{"formula": "Ir(111) surface with a 1/4 ML (2×2) oxygen overlayer in fcc hollow sites", "case": "C atom (bonded to 3 H and C) of intact adsorbed Pt(MeCp)Me3, surface coverage 0.98 nm⁻²", "xc": "RPBE ΔSCF on r2SCAN+rVV10 geometries", "remark": "its lab check passed, but had no case like this", "C 1s BE (vs. EF, one-point calibration to experiment) [eV]": 285.16}
{"formula": "bare C54-TiSi2(001)", "case": "C atom (bonded to O and Co, and to Si and Ti of the surface) of intact adsorbed CoCp(CO)2, coverage 0.64 per nm²", "xc": "r2SCAN ΔSCF on r2SCAN+rVV10 geometries", "remark": "its lab check passed, but had no case like this; the thin slab distorts; the surface is metastable, as it has a lower form; at best metastable, as a reacted form is lower; a bond of the surface opens", "C 1s BE (vs. EF, one-point calibration to experiment) [eV]": 285.13}
{"formula": "Mo(110) with half a monolayer of O adsorbed at three-fold hollows in a (2×1) pattern", "case": "C atom (bonded to 2 O and C) of intact adsorbed CF3COOH, surface coverage 0.89 nm⁻²", "xc": "PBEsol ΔSCF on r2SCAN+rVV10 geometries", "remark": "its lab check passed, but had no case like this; at best metastable, as a reacted form is lower", "C 1s BE (vs. EF, one-point calibration to experiment) [eV]": 287.51}
{"formula": "RuAl(110) (clean surface)", "case": "C atom (bonded to H, 2 C and Ru; one of 4 alike) of intact adsorbed (benzene)(1,3-cyclohexadiene)ruthenium, surface coverage 1.00 nm⁻²", "xc": "PBEsol ΔSCF on r2SCAN+rVV10 geometries", "remark": "its lab check passed, but had no case like this; partly dissociated, with a bond stretched by over 18%; at best metastable, as a reacted form is lower", "C 1s BE (vs. EF, one-point calibration to experiment) [eV]": 284.46}
{"formula": "bare, unpassivated NiSi(010) (space group No. 62, Pnma setting, b shortest)", "case": "C atom (in CH3Ga; bonded to 3 H and Ga) of reacted GaMe3 (split into CH3Ga (on Ni and Si) and 2 × CH3 (on Si)), surface coverage 0.89 nm⁻²", "xc": "PBEsol ΔSCF on r2SCAN+rVV10 geometries", "remark": "its lab check passed, but had no case like this; the thin slab distorts; the surface is metastable, as it has a lower form; other products may be lower", "C 1s BE (vs. EF, one-point calibration to experiment) [eV]": 283.62}
{"formula": "amorphous SiO₂ surface with Si-CH₃ species at an areal density of 4.1 nm⁻²", "case": "C atom (in a molecule with no bond to the surface; bonded to 2 H and 2 C) of intact adsorbed (3-aminopropyl)triethoxysilane, surface coverage 0.69 nm⁻²", "xc": "PBEsol ΔSCF on r2SCAN+rVV10 geometries", "remark": "its lab check passed, but had no case like this; one small patch, and a learned potential made the glass", "C 1s core-level binding energy (CLBE, from the surface's pre-adsorption vacuum level, aligned to one measured peak) [eV]": 289.24}
{"formula": "bare monoclinic ZrO2(-111)", "case": "C atom (in C3H9Si; bonded to 3 H and Si; one of 3 alike) of reacted SiHMe3 (split into C3H9Si (on O) and H (on Zr)), coverage 0.75 per nm²", "xc": "PBEsol ΔSCF on r2SCAN+rVV10 geometries", "remark": "its lab check passed, but had no case like this; other products may be lower", "C 1s core-level binding energy (CLBE, from the surface's pre-adsorption vacuum level, aligned to one measured peak) [eV]": 289.24}
{"formula": "bare (111)-oriented rhodium surface", "case": "C atom (in CO; bonded to O, and to 3 Rh of the surface) of reacted Co(CO)3(NO) (split into C2CoNO3 (on Rh) and CO (on Rh)), surface coverage 1.01 nm⁻²", "xc": "PBEsol ΔSCF on r2SCAN+rVV10 geometries", "remark": "its lab check passed, but had no case like this; other products may be lower", "C 1s BE (vs. EF, one-point calibration to experiment) [eV]": 285.40}
{"formula": "bare a-InGaZnO₄", "case": "C atom (bonded to 3 H and C; one of 2 alike) of intact adsorbed ZnEt2, surface coverage 0.86 nm⁻²", "xc": "r2SCAN ΔSCF on r2SCAN+rVV10 geometries", "remark": "its lab check passed, but had no case like this; one small patch, and a learned potential made the glass; at best metastable, as a reacted form is lower", "C 1s core-level binding energy (CLBE, from the surface's pre-adsorption vacuum level, aligned to one measured peak) [eV]": 290.15}
{"formula": "gaseous bis(cyclopentadienyl)dihydridotungsten (WCp2H2)", "case": "C atom (bonded to H, 2 C and W; one of 10 alike), isolated molecule", "xc": "HSE06 ΔSCF on r2SCAN+rVV10 geometries", "remark": "its lab check passed, but lacked some of these elements", "C 1s CEBE (vs. vacuum, calibrated to one measured line) [eV]": 290.26, "C 1s chemical shift referenced to the carbon atom bonded to 4 H in the free CH₄ molecule [eV]": -0.58}
{"formula": "Si(100)-(2×1):Cl with Cl–Si–Si–Cl dimers", "case": "C atom (in C4H8O; bonded to 2 H and 2 C; one of 2 alike) of reacted butanal (inserted into a surface Si-Si bond), surface coverage 0.85 nm⁻²", "xc": "PBEsol ΔSCF on r2SCAN+rVV10 geometries", "remark": "other products may be lower", "C 1s core-level binding energy (CLBE, from the surface's pre-adsorption vacuum level, aligned to one measured peak) [eV]": 289.75}
{"formula": "bare (0001)-oriented ruthenium surface", "case": "C atom (bonded to H and 2 C, and to 2 Ru of the surface) of intact adsorbed (benzene)(1,3-cyclohexadiene)ruthenium, surface coverage 0.99 nm⁻²", "xc": "PBEsol ΔSCF on r2SCAN+rVV10 geometries", "remark": "its lab check passed, but had no case like this; partly dissociated, with a bond stretched by over 18%; at best metastable, as a reacted form is lower", "C 1s BE (vs. EF, one-point calibration to experiment) [eV]": 284.79}
{"formula": "(0001)-oriented α-Al₂O₃ with its surface hydroxylated to 15.3 bridging OH per nm²", "case": "C atom (in C2H6AlO; bonded to 3 H and C) of the adsorbed product of the step O-AlEt2* + H2O → O-AlEt(OH)* + C2H6 (earlier: AlEt3 monomer binds at O-H and loses Et as C2H6), surface coverage 0.73 nm⁻²", "xc": "HSE06 ΔSCF on r2SCAN+rVV10 geometries", "remark": "its lab check passed, but had no case like this; the product may have lower forms", "C 1s core-level binding energy (CLBE, from the surface's pre-adsorption vacuum level, aligned to one measured peak) [eV]": 288.94}
{"formula": "Si₀.₅Ge₀.₅(100) with Si–OH and Ge–H on every dimer, alternating sides along the dimer row", "case": "C atom (in CH3; bonded to 3 H, and to Si of the surface) of reacted InMe3 (split into C2H6In (on Ge and O) and CH3 (on Si)), surface coverage 0.82 nm⁻²", "xc": "HSE06 ΔSCF on r2SCAN+rVV10 geometries", "remark": "its lab check passed, but had no case like this; one random arrangement of the alloy; other products may be lower", "C 1s core-level binding energy (CLBE, from the surface's pre-adsorption vacuum level, aligned to one measured peak) [eV]": 288.38}
{"formula": "gaseous bis(N,N'-diisopropylacetamidinato)magnesium (Mg(iPr-amd)2)", "case": "C atom (bonded to 3 H and C; C-C 1.52 Å; one of 8 alike), gas phase, single molecule", "xc": "PBEsol ΔSCF on r2SCAN+rVV10 geometries", "remark": "its lab check passed, but lacked some of these elements", "C 1s CEBE (vs. vacuum, calibrated to one measured line) [eV]": 289.99, "C 1s chemical shift referenced to the carbon atom bonded to 4 H in the free CH₄ molecule [eV]": -0.85}
{"formula": "TiN(100) (clean surface)", "case": "C atom (in C8H10O2Ru; bonded to 3 H and C; 5.6 Å above the adsorbate-free surface's top heavy atom) of the adsorbed product of the step Ru(dmbd)(CO)3 → Ru(dmbd)(CO)2* + CO* (dmbd = 2,3-dimethylbutadiene), surface coverage 0.86 nm⁻²", "xc": "PBEsol ΔSCF on r2SCAN+rVV10 geometries", "remark": "its lab check passed, but had no case like this; the product may have lower forms; the hole is probably overscreened in this small cell; a charge-transfer final state, so the main line may lie higher", "C 1s BE (vs. EF, one-point calibration to experiment) [eV]": 285.51}
{"formula": "F-terminated m-HfO₂(1̄11) (18.3 F nm⁻²)", "case": "C atom (bonded to 2 H, O and C) of intact adsorbed EtOH, surface coverage 0.76 nm⁻²", "xc": "r2SCAN ΔSCF on r2SCAN+rVV10 geometries", "remark": "its lab check passed, but had no case like this; the surface is metastable, as it has a lower form; a bond of the surface opens", "C 1s core-level binding energy (CLBE, from the surface's pre-adsorption vacuum level, aligned to one measured peak) [eV]": 292.87}
{"formula": "bare Cu(111)", "case": "C atom (in C5CrO5; bonded to O and Cr, and to Cu of the surface; one of 4 alike) of reacted Cr(CO)6 (split into C5CrO5 (on Cu) and CO (on Cu)), coverage 1.14 per nm²", "xc": "PBEsol ΔSCF on r2SCAN+rVV10 geometries", "remark": "its lab check passed, but had no case like this; other products may be lower", "C 1s BE (vs. EF, one-point calibration to experiment) [eV]": 286.06}
{"formula": "gaseous tetrahydrofuran (THF)", "case": "C atom (bonded to 2 H and 2 C; one of 2 alike), gas phase, single molecule", "xc": "HSE06 ΔSCF on r2SCAN+rVV10 geometries", "C 1s CEBE (vs. vacuum, calibrated to one measured line) [eV]": 290.84, "C 1s chemical shift referenced to the carbon atom bonded to 4 H in the free CH₄ molecule [eV]": 0.00}
{"formula": "gaseous dicobalt octacarbonyl (Co2(CO)8)", "case": "C atom (bonded to O and 2 Co; one of 8 alike), isolated molecule", "xc": "PBEsol ΔSCF on r2SCAN+rVV10 geometries", "C 1s CEBE (vs. vacuum, calibrated to one measured line) [eV]": 293.40, "C 1s chemical shift referenced to the carbon atom bonded to 4 H in the free CH₄ molecule [eV]": 2.56}
{"formula": "clean CoSi₂(111) surface with Si–Co–Si trilayer termination", "case": "C atom (bonded to 3 H and C) of intact adsorbed Pt(MeCp)Me3, surface coverage 0.91 nm⁻²", "xc": "r2SCAN ΔSCF on r2SCAN+rVV10 geometries", "remark": "its lab check passed, but had no case like this", "C 1s BE (vs. EF, one-point calibration to experiment) [eV]": 285.24}
{"formula": "gaseous (1,3-cyclohexadiene)(methylcyclopentadienyl)iridium (Ir(MeCp)(chd))", "case": "C atom (bonded to 3 H and C), isolated molecule", "xc": "RPBE ΔSCF on r2SCAN+rVV10 geometries", "remark": "its lab check passed, but lacked some of these elements", "C 1s CEBE (vs. vacuum, calibrated to one measured line) [eV]": 290.54, "C 1s chemical shift referenced to the carbon atom bonded to 4 H in the free CH₄ molecule [eV]": -0.30}
{"formula": "gaseous hexane", "case": "C atom (bonded to 3 H and C; one of 2 alike), isolated molecule", "xc": "HSE06 ΔSCF on r2SCAN+rVV10 geometries", "C 1s CEBE (vs. vacuum, calibrated to one measured line) [eV]": 290.44, "C 1s chemical shift referenced to the carbon atom bonded to 4 H in the free CH₄ molecule [eV]": -0.40}
{"formula": "uncovered, distorted (100) face of TaN in its cubic phase", "case": "C atom (in CH3; bonded to 3 H, and to Ta of the surface; one of 2 alike) of reacted InMe3 (split into CH3In (on Ta) and 2 × CH3 (on Ta)), surface coverage 0.65 nm⁻²", "xc": "r2SCAN ΔSCF on r2SCAN+rVV10 geometries", "remark": "its lab check passed, but had no case like this; the thin slab distorts; the surface is metastable, as it has a lower form; the slab is probably too thin, so it may be 0.4 eV off; other products may be lower", "C 1s BE (vs. EF, one-point calibration to experiment) [eV]": 283.73}
{"formula": "NiAl(110) (clean surface)", "case": "C atom (in CO; bonded to O, and to Ni of the surface) of reacted W(CO)6 (split into C5O5W (on Al and Ni) and CO (on Ni)), surface coverage 1.08 nm⁻²", "xc": "r2SCAN ΔSCF on r2SCAN+rVV10 geometries", "remark": "its lab check passed, but had no case like this; other products may be lower", "C 1s BE (vs. EF, one-point calibration to experiment) [eV]": 286.13}
{"formula": "gaseous 1-dimethylamino-2-methyl-2-propanol (Hdmamp)", "case": "C atom (bonded to O and 3 C), isolated molecule", "xc": "HSE06 ΔSCF on r2SCAN+rVV10 geometries", "C 1s CEBE (vs. vacuum, calibrated to one measured line) [eV]": 291.87, "C 1s chemical shift referenced to the carbon atom bonded to 4 H in the free CH₄ molecule [eV]": 1.03}